First-principles data

AlCoNiAg (Pmmm) by TM -> N(E) within ~0.4 eV of E_F 0.740 states/eV per atom, spin polarization around the Fermi energy -55.28 %, largest atomic spin magnetic moment 1.038 μB
Ca₃Cu₂O₄Br₂ (I4/mmm) by PBEsol+D3(BJ) -> N(E) within ~0.4 eV of E_F 0.148 states/eV per atom
Ti₃Nb₂Ru₆Al (Pmm2), neutral vacancy on the titanium sublattice (next to 1 Al, 1 Nb, 8 Ru and 4 Ti), 24-site supercell by vdW-DF2 (remark: doubtful: the average over energy may be far from the value at the Fermi level itself, and can even change the other way) -> N(E) within ~0.4 eV of E_F 0.389 states/eV per atom
FeAg4Pd2Cu2 (Cm) by r²SCAN -> N(E) within ~0.4 eV of E_F 0.454 states/eV per atom, spin polarization around the Fermi energy -43.51 %, largest atomic spin magnetic moment 3.284 μB
ScNiCu (I4mm) by r²SCAN -> N(E) within ~0.4 eV of E_F 0.683 states/eV per atom
CaCuO2 (P4/mmm), Sn substituting for Cu, 1 in 8 by r²SCAN -> N(E) within ~0.4 eV of E_F 0.112 states/eV per atom
Ti₄Mo₂Si₅ (C2/c) by TM -> N(E) within ~0.4 eV of E_F 0.496 states/eV per atom
Hf₄GeSi (I422), neutral vacancy on the germanium sublattice, 24-site supercell by vdW-DF-C09 -> N(E) within ~0.4 eV of E_F 0.557 states/eV per atom
Ca₃Ir₄Sn₄ (I4̄3m) by LDA (VWN) -> N(E) within ~0.4 eV of E_F 0.472 states/eV per atom
Mg2La (P63/mmc) by rSCAN -> N(E) within ~0.4 eV of E_F 0.974 states/eV per atom
La6CuSe5 (C2/m), neutral La vacancy (site 2 of 2), 36-atom cell by SG4 -> N(E) within ~0.4 eV of E_F 0.655 states/eV per atom
NiSi (Pmmn), palladium-on-nickel substitution, 1 out of 16 by r²SCAN -> N(E) within ~0.4 eV of E_F 0.264 states/eV per atom
FePd₃ (I4/mmm), neutral vacancy on the palladium sublattice (site 3 of 3), 32-site supercell by r²SCAN -> N(E) within ~0.4 eV of E_F 0.640 states/eV per atom, spin polarization around the Fermi energy -40.94 %, total magnetic moment per cell 34.39 μB, largest atomic spin magnetic moment 3.591 μB
Ti₄Al₃ (Cmmm) by MS1 -> N(E) within ~0.4 eV of E_F 0.630 states/eV per atom
RuIr2Si2 (P-3m1), Au substituting for Ir, 1 in 12 by BEEF-vdW -> N(E) within ~0.4 eV of E_F 0.450 states/eV per atom
HfTiC₂ (P4/nmm), neutral vacancy on the carbon sublattice (next to 1 Hf and 5 Ti), 32-site supercell by WC -> N(E) within ~0.4 eV of E_F 0.229 states/eV per atom